{"formula": "Zr2Ta2Rh", "sg": "I4/mmm", "xc": "r²SCAN+D3(BJ)", "N(E) within ~0.2 eV of E_F [states/eV per atom]": 0.952}
{"formula": "Ag4Al5", "sg": "P-1", "case": "(100) face, 4.0 Å film", "xc": "DFT-PBEsol", "N(E) within ~0.2 eV of E_F [states/eV per atom]": 0.505}
{"formula": "Co2Ga2Ge", "sg": "P-3m1", "xc": "DFT-PBEsol", "N(E) within ~0.2 eV of E_F [states/eV per atom]": 0.655, "modulus of rigidity (Hill average) [GPa]": 79.88, "modulus of elasticity (Hill average) [GPa]": 206.1, "elastic constant C11 [GPa]": 269.1, "elastic constant C12 [GPa]": 123.0, "elastic constant C13 [GPa]": 95.36}
{"formula": "V3Mo3Al", "sg": "P-1", "case": "(001) face, 11.4 Å film", "xc": "hybrid DFT (HSE06)", "N(E) within ~0.2 eV of E_F [states/eV per atom]": 0.658}
{"formula": "Sc2Pd3Sn2", "sg": "R3m", "case": "(11-20) face, 11.3 Å film", "xc": "DFT (LDA)", "N(E) within ~0.2 eV of E_F [states/eV per atom]": 0.681}
{"formula": "Sc5Ru4Pt", "sg": "P4/mmm", "case": "(101) face, 9.4 Å film", "xc": "DFT-PBEsol", "N(E) within ~0.2 eV of E_F [states/eV per atom]": 0.844}
{"formula": "Ag4Al", "sg": "I4/m", "xc": "DFT (r2SCAN)", "N(E) within ~0.2 eV of E_F [states/eV per atom]": 0.271}
{"formula": "C54 TiSi2", "sg": "Fddd", "case": "(110) surface, 4.1 Å film", "xc": "r²SCAN+D3(BJ)", "N(E) within ~0.2 eV of E_F [states/eV per atom]": 0.372}
{"formula": "BaMgAl2Si", "sg": "Imm2", "xc": "SCAN+rVV10", "N(E) within ~0.2 eV of E_F [states/eV per atom]": 0.253}
{"formula": "NbMnAs", "sg": "P-62m", "case": "(10-10) face, 5.6 Å film", "xc": "HSE12s", "remark": "not the ground state", "N(E) within ~0.2 eV of E_F [states/eV per atom]": 0.333, "degree of spin polarisation around E_F [%]": -3.47, "maximum spin magnetic moment on a single atom [μ_B]": 4.187}
{"formula": "Tl4SSe", "sg": "C2/m", "xc": "DFT (r2SCAN)", "N(E) within ~0.2 eV of E_F [states/eV per atom]": 0.041}
{"formula": "TaNi3", "case": "(0001) film, about 13 Å thick, with Fe for the outermost Ni", "xc": "BEEF-vdW", "N(E) within ~0.2 eV of E_F [states/eV per atom]": 0.714, "degree of spin polarisation around E_F [%]": -41.29, "maximum spin magnetic moment on a single atom [μ_B]": 1.799}